| formula | symmetry | system | theory | remark | result |
|---|---|---|---|---|---|
| regular Si-Si bond with an added F atom near the SiO₂/relaxed Si₀.₅Ge₀.₅(001) interface | - | distance from interface 2 into the Si₀.₅Ge₀.₅: 0.7 Å | HISS | one site in one model; the passivant doesn't stay bonded at the defect; the same calculation in HSE06 missed its lab check | thermodynamic charge-state transition energy (+1/-1) from the valence band top of Si₀.₅Ge₀.₅ 0.65 eV |
| surface reaction Ir(acac)(CO)₂* -> Ir(CO)₂* + acac* on the (111) surface of Ir precovered with 5.6 NH per nm² | - | 1.61 nm² cell, acac: acetylacetonate | RPBE//rev-vdW-DF2 | the layer has a lower arrangement that the search missed; the barrier may be far too high, as the path may not begin at the reactant's lowest pose; the layer rearranges into a higher form than its reference, and a lower one may exist; the search may have missed a lower arrangement of the layer; DFT didn't follow the whole path | reaction barrier measured from the adsorbed reactant 2.18 eV; ETS relative to the gas-phase reactant 2.09 eV; transition-state energy relative to that on the clean surface, both referenced to the gas phase 1.59 eV |
| surface reaction SiHOCH₃(a) → CH₃O(a) + SiH(a) on ZrSi₂(021) terminated by Si (cell with c < a < b) | - | - | r2SCAN+rVV10//rev-vdW-DF2 | not checked against measurements | reaction energy E_rxn, non-interacting separate adsorbates -0.90 eV |
| Ni(CH3CH(CH3)NCHCHNC(CH3)CH3) adsorbed on Ni/Si-terminated NiSi(010) (axes b < a < c) | - | - | rev-vdW-DF2 | this method missed its lab check | ΔEf [Ni(s), CH₄(g), NH₃(g), H₂(g) reference] 4.97 eV |
| reaction SiH3Cl* → SiH2Cl* + H* on Si-terminated PtSi(011) (axes b < a < c) precovered with 3.8 CH3 per nm² | - | in-plane cell area 1.58 nm² | RPBE//rev-vdW-DF2 | - | reverse activation barrier from the separately adsorbed products 1.39 eV |
| monoclinic HfO₂ (1̄11) surface after fluorination (18.3 × 10¹⁴ F atoms/cm²) | - | surface F atom (bonded to 2 Hf; 0.3 Å below the adsorbate-free surface's top heavy atom; one of 2 alike) beside intact adsorbed AlCl3, coverage 0.76 × 10¹⁴ cm⁻² | HSE06 ΔSCF on r2SCAN+rVV10 geometries | its lab check passed, but had no case like this; the surface is metastable, as it has a lower form; a bond of the surface opens | EB(F 1s) (adsorbate-free surface E_vac = 0, calibrated to one experimental line) 692.36 eV |
| CaTiO₃–CaZrO₃ perovskite superlattice with (111) orientation | - | 1/1 cation-layer stacking, stress-free | PBEsol | not checked against measurements | energy with respect to 0.5 CaTiO₃ + 0.5 CaZrO₃ in their perovskite phases 61.0 meV per formula unit |
| Mg_3 on θ-TaN(0001) terminated by 1 ML NH at the next N sites | - | putative global minimum, unreacted with the surface | RPBE | the same calculation in r2SCAN+rVV10 missed its lab check; rests on an intact structure that is metastable against reacting with the surface; an idealized termination | binding energy per atom relative to isolated adatoms (positive = bound) -0.16 eV; detachment energy of one atom to an isolated adatom -0.37 eV; energy per atom relative to the bulk metal 0.45 eV; E_bind per atom, free-atom reference (positive = stable) 0.89 eV |
| aluminum nitride (AlN) | - | strontium dopant on an aluminum site, μ_tot(q = +2) = 3 μB, μ_tot(q = +1) = 2 μB, q = +1 in a metastable atomic configuration | DD-r2SCAN + one-dimensional multiphonon theory with HSE06 coupling | the spin is unsure; such values missed their lab check badly, and real capture can be far faster | direct nonradiative multiphonon hole capture cross section at T = 300 K, initial charge state +1 1.6e-18 cm² |
| gallium(III) nitride (GaN) | - | silicon dopant on a gallium site paired with a manganese dopant on a gallium site, charge +1, Cs symmetry, local vibrational mode: the 7th highest of 8, in a phonon gap | r2SCAN | - | angle between the c axis and the displacement of the defect Si atom 32 ° |
| non-crystalline In-Zn oxide of metal composition In:Zn = 1:1 | - | O atom (bonded to 2 In and 2 Zn; 3.41 Å from the defect) at an O vacancy holding one H (charge -1; as H on metal; the missing O was bonded to 1 In and 2 Zn; nearest metals Zn at 1.7 Å, Zn at 1.9 Å, In at 2.1 Å, Zn at 3.3 Å and Zn at 3.5 Å) | HSE06 on r2SCAN geometries | such values missed their lab check; a learned potential made the glass; it may ionize in a larger cell; metals trap two of the electrons, and in HSE06 such forms are almost never as stable as charge +1 | ¹⁷O quadrupole coupling constant (C_Q) -1.06 MHz |
| non-crystalline Ga-Zn oxide of metal composition Ga:Zn = 2:1 | - | O atom (bonded to 3 Ga; to 2 Ga and 2 Zn without the defect; 1.74 Å from the defect) at an O vacancy (charge +2; the missing O was bonded to 3 Ga; nearest metals Ga at 2.0 Å, Ga at 2.5 Å, Ga at 3.1 Å, Ga at 3.5 Å and Ga at 3.5 Å) | r2SCAN | not checked against measurements; a learned potential made the glass; without the cell's charged background, about 0.2 eV higher per unit of positive charge; with the core hole its sign may differ | initial-state chemical shift of the O 1s binding energy from its mean in the defect-free film 0.10 eV; initial-state contribution to the O 1s binding energy shift, referenced to the same atom with no defect present 0.15 eV |
| Al2O3 on Ga-terminated GaAs(001) | - | Ga atom (bonded to 1 O at 2.26 Å and 2 As at 2.58 to 2.65 Å; 0.0 Å from the defect's centre; 0.2 Å into the GaAs from the interface) at a Ga dangling bond (backed by two As and one O) (charge -1; 0.2 Å into the GaAs from the interface) in a stack | r2SCAN ΔSCF on HSE06 geometries | atoms' shifts narrowly missed their lab check; one small model of the interface; includes a wider rearrangement of the stack | Ga 2p CLS vs. the mean BE in the defect-free GaAs interior -0.84 eV |
| unpassivated (110) face of rutile-structured TiO₂ | - | ordered monolayer of the sulfonic acid C6H6O3S (R-SO3H → RSO3* + H*, R = phenyl, H* on a surface anion), 2.61 molecules per square nanometre, with 1 in the computational cell | r2SCAN+rVV10 on rev-vdW-DF2 geometries | not checked against measurements; sensitive to the slab's thickness | energy change per molecule on reaction of the gas with the uncoated surface (negative if energy is released) -2.75 eV |
| protolytic equilibrium [Pb(C₂O₄)(H₂O)₂] ⇌ [Pb(C₂O₄)(OH)(H₂O)]⁻ + H⁺ in aqueous medium | - | ligand, in any protonation state: oxalate | DLPNO-CCSD(T)/CBS//B3LYP-D4 plus ωB97M-V/SMD solvation with no outer waters and a literature proton hydration energy | the same calculation in ωB97M-V/SMD missed its lab check; the method's mean absolute error on like measurements is 4.4 log units | acid dissociation constant (pKa) at 25 °C 11.3 |
| vitreous Ta₃N₅ | - | reaction Ta-N + HCl → Ta-Cl + H-N of one molecule with one Ta-N bond, at a 2.04 Å Ta–N bond taken as representative, attacked Ta coordinated to 5 N, leaving N to 4 Ta at angles of 97°, 98° and 140° to the bond, FS | r2SCAN+rVV10 | a learned potential made the glass; other bonds change too; the molecule splits at another bond first; the attacked bond doesn't fully break | attacked-Ta Bader charge 2.56 e; net Bader charge on the departing N -1.60 e; net atomic charge of the molecule's Cl from Bader analysis -0.64 e; AIM charge on the hydrogen atom being transferred 0.47 e |
| amorphous Ga-Zn oxide (Ga:Zn = 1:2) | - | O atom (neighbours Ga at 1.84 Å (which has 4 O), Ga at 1.88 Å (4 O), Zn at 1.95 Å (4 O)), defect-free, quenched sample 4, 1 eV broadening, energy scale calibrated to ZnO's measured peak | r2SCAN with a full core hole | not checked against measurements; a learned potential made the glass | σ_abs at the only O K-edge peak 1.26 Mb |
| Zn-for-W substitution in amorphous W₄N | - | arithmetic mean over sites | RPBE on r2SCAN geometries | not checked against measurements; a learned potential made the glass; only 2 sites gave a value; sites were chosen for an easy hop of the host's atom | vacancy binding energy, Eb, with a neighbouring W vacancy (positive if attractive) 0.11 eV; vacancy exchange barrier with a neighboring W vacancy 0.29 eV; difference in vacancy-mediated diffusion activation energy from W self-diffusion, taken as barrier difference less vacancy binding energy -0.69 eV |
| Ni(iPr-amd)2 adsorbed on Al/Ni-terminated NiAl(110) precovered with 12.2 Al per nm² | - | 1.64 nm² cell, iPr-amd: N,N'-diisopropylacetamidinate | optB88-vdW//rev-vdW-DF2 | the same calculation in rev-vdW-DF2 missed its lab check on clean surfaces; the surface itself rearranges; it binds differently on the clean surface | shift in adsorption energy vs. the clean surface (positive if weaker) -1.50 eV |
| quartz (silicon dioxide) | #154 | tin dopant on a silicon site paired with a magnesium dopant on a silicon site, charge -1, spin 1/2, about C1 symmetry, nucleus: Si with 4 O at 1.60 to 1.62 Å, 4.62 Å from the atom with the most spin | r2SCAN on HSE06 geometries | HSE06, which gave the structure, may spread the hole too far; the isotropic part lacks core polarization | isotropic HFCC of ²⁹Si 1.05 MHz; anisotropic ²⁹Si hyperfine constant b (A∥ = a + 2b) -0.07 MHz |
| amorphous phase of In-Ga-Zn-O with 1:4:1 cation stoichiometry | - | Ga atom (bonded to 4 O and 1 H; to 5 O without the defect; 1.90 Å from the defect) at an O vacancy holding two H (charge +2; as one H on metal and a hydroxyl; the missing O was bonded to 2 Ga and 1 Zn; nearest metals Ga at 1.8 Å, Ga at 1.9 Å, Zn at 2.6 Å, Ga at 2.9 Å and Ga at 3.7 Å) | r2SCAN | not checked against measurements; a learned potential made the glass; without the cell's charged background, about 0.2 eV higher per unit of positive charge; with the core hole its sign may differ | initial-state chemical shift of the Ga 1s binding energy from its mean in the defect-free film 0.76 eV; initial-state contribution to the Ga 1s binding energy shift, referenced to the same atom with no defect present 0.63 eV |
| In₂O₃ in the Ia-3 structure with 1.56% substitution of In by Ta (4.8×10²⁰ cm⁻³) | - | periodic supercell, dopant charge state q = 0, site next to 6 O, undoped r2SCAN cell parameters, site point group 2, SOC not included | TASK on r2SCAN geometries | not checked against measurements; another form is close in energy, and other methods may prefer it | centroid of the lowest Ta d-derived conduction-band level above the VBM 4.66 eV; bottom of the first Ta d level in the conduction band relative to the valence band top 4.51 eV; E_top − E_VBM of the lowest Ta d resonance in the conduction band 4.98 eV; occupancy of the lowest Ta d level in the conduction band 0.0 %; tantalum share of the lowest Ta d band in the conduction band 46 % |
| non-crystalline In-Ga oxide of metal composition In:Ga = 1:5 | - | In atom (bonded to 5 O; 3.52 Å from the defect) at interstitial H (charge -1; as H on metal; nearest metals Ga at 1.5 Å, Ga at 2.7 Å, Ga at 2.9 Å, In at 3.2 Å and Ga at 3.3 Å) | r2SCAN | such values missed their lab check, which had only other elements; a learned potential made the glass; usually not the lowest form at this charge; includes a lasting rearrangement of the glass | ¹¹⁵In quadrupole coupling C_Q (eQV_zz/h) -239 MHz; quadrupolar asymmetry parameter ηQ 0.81 |
| MoSi2 | I4/mmm | La migration by the vacancy mechanism, on Si's site, paired with a vacancy of Si | PBEsol on r2SCAN geometries | not checked against measurements; activation energies built on it missed their lab check | in-plane migration barrier, (001) plane 1.89 eV; upper-bound activation energy for migration in three dimensions 2.93 eV; maximum saddle-point energy of the dopant-moving jumps, with the lowest dopant–vacancy pair as zero 0.11 eV |
| 4H-silicon carbide | - | germanium dopant on a silicon site paired with a boron dopant on a carbon site, 4H polytype, charge +1, spin 1, on the hexagonal site of Si and the quasi-cubic site of C, about C1 symmetry, nucleus: C with 3 Si at 1.88 to 1.89 Å and 1 Ge at 1.96 Å, 3.18 Å from the atom with the most spin | r2SCAN on HSE06 geometries | the ground state is unsure | spin-up minus spin-down electron count in the atom's Voronoi cell 0.115 electrons |
| Mo(110) surface with a 1/2 ML (2×1) oxygen overlayer in threefold sites | - | In atom (in C2H6In; bonded to 2 C, and to 2 O of the surface) of the adsorbed product of the step InMe3 → InMe2* + Me*, coverage 0.89 × 10¹⁴ cm⁻² | PBEsol ΔSCF on r2SCAN+rVV10 geometries | its lab check passed, but had no case like this; its calibration, in a metal, may not carry over; the product may have lower forms | binding energy of the In 3d5/2 photoemission line (zero at the Fermi level, calibrated using one measured line) 445.08 eV |
| bare W(110) | - | surface W atom (bonded to 10 W, and to N and C of the adsorbate; 0.1 Å above the adsorbate-free surface's top heavy atom) beside reacted SiH2(NEt2)2 (split into C8H21N2Si (on W) and H (on W)), coverage 0.67 per nm² | PBEsol ΔSCF on r2SCAN+rVV10 geometries | its lab check passed, but had no case like this; other products may be lower | binding energy of the W 4f7/2 photoemission line (zero at the Fermi level, calibrated using one measured line) 31.41 eV; W 4f7/2 core-level shift with respect to the substrate line 0.02 eV |
| β-silicon nitride | - | hafnium dopant on a silicon site paired with a hafnium dopant on a silicon site, q = 0 | r2SCAN | such values missed their lab check | initial-state N 1s core-level shift ΔEB with respect to the perfect crystal for the atom at 1.1 Å from the defect centre -0.78 eV; initial-state N 1s core-level shift ΔEB with respect to the perfect crystal for the atom at 2.2 Å from the defect centre -0.55 eV; initial-state N 1s core-level shift ΔEB with respect to the perfect crystal for the atom at 2.5 Å from the defect centre -0.76 eV; initial-state N 1s core-level shift ΔEB with respect to the perfect crystal for the atom at 2.7 Å from the defect centre -0.56 eV; initial-state N 1s core-level shift ΔEB with respect to the perfect crystal for the atom at 2.9 Å from the defect centre 0.50 eV; initial-state N 1s core-level shift ΔEB with respect to the perfect crystal for the atom at 3.1 Å from the defect centre -0.32 eV |
| bare Rh(111) | - | ordered monolayer of the carboxylic acid C11H5F17O2 (R-COOH → RCOO* + ½ H2, R = 1H,1H,2H,2H-perfluorodecyl), 2.3 molecules per nm², 1 per cell | r2SCAN+rVV10 on rev-vdW-DF2 geometries | not checked against measurements | energy change per molecule on reaction of the gas with the uncoated surface (negative if energy is released) -1.69 eV; bare-substrate work function 5.24 eV |
| amorphous Al2O3 on amorphous In3GaZn2O8 | - | O atom (bonded to 1 Zn at 1.95 Å and 2 In at 2.07 Å; 5.7 Å from the defect's centre; 6.8 Å into the amorphous In3GaZn2O8 from the interface) at an O vacancy (charge 0; 6.8 Å into the amorphous In3GaZn2O8 from the interface) in a stack | r2SCAN ΔSCF on HSE06 geometries | atoms' shifts narrowly missed their lab check; one small model of the interface; includes a wider rearrangement of the stack; atoms move off their sites | change in the same atom's O 1s binding energy on introducing the defect -0.21 eV |
| non-crystalline Ga-Zn oxide of metal composition Ga:Zn = 1:1 | - | O atom (bonded to 2 Ga and 1 Zn; 3.77 Å from the defect) at an O vacancy holding two H (charge +2; as one H on metal and a hydroxyl; the missing O was bonded to 2 Ga and 1 Zn; nearest metals Ga at 1.5 Å, Zn at 2.4 Å, Ga at 2.5 Å, Zn at 3.1 Å and Zn at 3.3 Å) | r2SCAN | not checked against measurements; a learned potential made the glass; without the cell's charged background, about 0.2 eV higher per unit of positive charge; with the core hole its sign may differ | initial-state chemical shift of the O 1s binding energy from its mean in the defect-free film 0.21 eV; initial-state contribution to the O 1s binding energy shift, referenced to the same atom with no defect present -0.07 eV |
| tetragonal P42/nmc ZrO₂ with Al substituting 3.12% of the cation sites and H substituting 1.56% of the anion sites | - | zero pressure, one Zr₃₁AlO₆₃H SQS | r2SCAN+rVV10 | - | mass density 6.010 g/cm³; effective polar vibrational mode frequency 221 cm^-1 |